Calculated properties

compound  symmetry  system  experiment  theory  result
orthorhombic CsRbAs2O4  Pmc2_1  -  -  MACE-MPA-0+D3(BJ) (machine-learned potential)  shear modulus (VRH average) 8.18 GPa; VRH-averaged elastic modulus E 21.52 GPa; maximum zone-centre phonon frequency ω_max of the modelled cell 796.6 cm⁻¹; ΔE_mix vs. Pbcm RbAsO2 and Pbcm CsAsO2 8.094 meV per atom; Poisson's ratio (Voigt–Reuss–Hill average) 0.316; isotropic aggregate V_P 2.678 km s⁻¹
tetragonal Al2AsP  P-4m2  -  -  r2SCAN meta-GGA  calculated band gap E_g 1.58 eV
trigonal NbSi2C3  P3m1  N substituting for C (NC) (next to 1 Nb and 3 Si), 1 of 12 replaced  -  rSCAN  N(E) within ~0.4 eV of E_F 0.329 states/eV per atom
cinnabar-type mercuric selenide (10-10) surface  -  13.5 Å thin film  HgSe (F-43m): ionisation energy = 5.8 eV (photoelectric threshold)  HSE06@PBE  IP 6.34 eV